Computed values

r2SCAN+rVV10 gives La,Ti-codoped polar orthorhombic (Pca2_1) Hf0.5Zr0.5O2 with La on 12.5% and Ti on 6.25% of the cation sites and compensating vacancies on 3.12% of the O sites (stress-free, one quasi-random Hf13Zr13La4Ti2O62 cell) a mean Born effective charge of La of 4.31 e, a mean Born effective charge of Hf of 5.25 e, a mean Born effective charge of Zr of 5.29 e, a mean Born effective charge of Ti of 4.69 e and a mean Born effective charge of O of -2.64 e.